Calculated properties

formula; symmetry; case; functional; remark; directional harmonic mean hole mass ⟨1/mh*⟩⁻¹ [m_e]
ordered Sr0.5Ca0.5TiO3; I-42m; -; PBEsol; doubtful; 1.826
ordered Cs0.25Rb0.25Li0.5Br; Imm2; +2.4% [100]/[010] shear strain; r2SCAN+D3(BJ); doubtful; 1.320